{"compound": "Ta3Sn", "space_group": "P4/mmm", "system": "neutral Sn-on-Ta antisite (site 1 of 2), 32-atom cell", "method": "r2SCAN", "density of states within about 0.4 eV of the Fermi level [states/eV per atom]": 0.612}
{"compound": "trigonal Ta2Sn2S7Se", "space_group": "#156", "system": "neutral S_Sn (site 2 of 2), 48-atom supercell", "method": "HSE06+D3(BJ)", "density of states within about 0.4 eV of the Fermi level [states/eV per atom]": 0.242}
{"compound": "monoclinic W2GeSi3", "space_group": "#11", "method": "PBEsol", "density of states within about 0.4 eV of the Fermi level [states/eV per atom]": 0.159}
{"compound": "tetragonal Cu8Si3Ge", "space_group": "#107", "method": "PBEsol", "density of states within about 0.4 eV of the Fermi level [states/eV per atom]": 0.323, "energy of mixing from Cu2Ge and Cu2Si in the P4/nmm structure [meV/atom]": 3.733}